Simulation summary

- orthorhombic Sr10Fe10O27 (space group #25): r2SCAN+U Fe–O nearest-neighbor distance 1.82 Å, Sr–O nearest-neighbor distance 2.59 Å
- monoclinic Sr2UNpN6 (space group #12): r2SCAN Np–N nearest-neighbor distance 1.92 Å, U–N nearest-neighbor distance 2.06 Å, Sr–N nearest-neighbor distance 2.70 Å
- monoclinic GaNb(PO4)2(SO4) (space group #9): r2SCAN S–O nearest-neighbor distance 1.45 Å, P–O nearest-neighbor distance 1.48 Å, Nb–O nearest-neighbor distance 1.89 Å, Ga–O nearest-neighbor distance 1.90 Å
- orthorhombic Nb4Fe3Si5 (space group #38): r2SCAN Fe–Si nearest-neighbor distance 2.35 Å, shortest Fe–Fe bond length 2.40 Å, shortest Nb–Nb bond length 2.77 Å, Nb–Si nearest-neighbor distance 2.77 Å